Computed values

Compound, Symmetry, System, Theory, Remark, Result
Ga3 Li1, "Pm-3m, cubic", -, DFT-PBEsol, doubtful, mean magnitude of the group velocity on the Fermi surface 12.37 10⁵ m/s
Ga1 In1 Lu3 N5, "R3m, rhombohedral", -, HSE03, -, calculated minimum direct energy gap 2.521 eV
In2 P1 Sb1, "P-4m2, tetragonal", -, PBE+D4, without LO-TO splitting, maximum zone-center phonon frequency (no LO-TO splitting) 278 cm^-1
Mn1 O8 Sr3 V1, "R3m, rhombohedral", +3% biaxial strain in the (0001) plane, DFT-PBEsol, -, magnetic moment 0.15 μB/atom
hexagonal FeSe, "P63/mmc, hexagonal", -0.75% biaxial strain in the (0001) plane, DFT (LDA), -, magnetic moment 1.06 μB/atom
hcp Y, -, -, DFT (LDA), -, "near-Fermi-level density of states (DOS, window half-width ≈ 0.2 eV) 1.900 states/eV per atom; mean magnitude of the group velocity on the Fermi surface 2.612 10⁵ m/s"
Pb4 S2 Se1 Te1, "Cmmm, orthorhombic", +2% uniaxial strain along [010], DFT-PBEsol, -, calculated VBM–CBM gap 0.00 eV
Li5Cl4Br, Immm, at 2.5 GPa, DFT-PBEsol, -, volume 15.9 Å³ per atom
NbSiC2, P3m1, +0.8% biaxial strain in the (0001) plane, DFT-PBE, -, "near-Fermi-level density of states (DOS, window half-width ≈ 0.4 eV) 0.358 states/eV per atom; strain-induced change in total energy 1.728 meV per atom; mean in-plane stress (negative in compression) 2.915 GPa"
Co2 Ge1 Si1, "P21/c, monoclinic", -, DFT (LDA), doubtful, "near-Fermi-level density of states (DOS, window half-width ≈ 0.4 eV) 0.661 states/eV per atom"
Co4 P1 Sb3 Zr4, "P-43m, cubic", -, DFT-PBE, without LO-TO splitting, maximum zone-center phonon frequency (no LO-TO splitting) 262 cm^-1
Al1 Ga1 P2, "P3m1, trigonal", -2.4% biaxial strain in the (11-20) plane, SevenNet-l3i5 (machine-learned potential), -, strain-induced change in total energy 11.96 meV per atom; mean in-plane stress (negative in compression) -3.845 GPa
Ge2 Se1 Te1, "R-3m, rhombohedral", -, HSE06@PBE, -, calculated minimum direct energy gap 0.442 eV
As1 Ga1 In1 P1, "P3m1, trigonal", -, SevenNet-l3i5 (machine-learned potential), -, ΔE_f -0.29 eV/atom
F6 Li1 Na2 Sc1, "Fm-3m, cubic", -, DFT-PBEsol, -, volume 12.4 Å³ per atom
SnHfSe4, Cmmm, -, DFT-PBEsol, -, "near-Fermi-level density of states (DOS, window half-width ≈ 0.2 eV) 0.219 states/eV per atom"
Al1 As4 Ga3, "P-4m2, tetragonal", -1% biaxial strain in the (001) plane, DFT-PBE, without LO-TO splitting, maximum zone-center phonon frequency (no LO-TO splitting) 372 cm^-1
Fe3AlB, Pm-3m, on the lattice of Fe3AlC, DFT (LDA), -, magnetic moment 0.81 μB/atom
Mo1 Se4 Sn1, "P-3m1, trigonal", -, PET-MAD-S 1.6 (machine-learned potential), doubtful: it includes the strain energy of another functional's geometry, ΔE_f -0.33 eV/atom
wurtzite GaAs, "P63mc, hexagonal", -, DFT (LDA), -, lowest zone-center optical phonon frequency (negative if imaginary) 54.20 cm^-1
Al8 As5 P3, "R3m, rhombohedral", +1% biaxial strain in the (0001) plane, DFT-PBEsol, -, average electron effective mass 0.33 m0
SrFe2TiO6, R3, -, PBE+U, -, largest atomic spin magnetic moment 4.090 Bohr magnetons
WMo, Cmmm, -, DFT-PBE, -, "near-Fermi-level density of states (DOS, window half-width ≈ 0.2 eV) 0.535 states/eV per atom"
CuAu-ordered InGaSb2, P-4m2, -, PET-MAD-S 1.6 (machine-learned potential), -, configurational energy (R3m ordering taken as zero) -4.752 meV per atom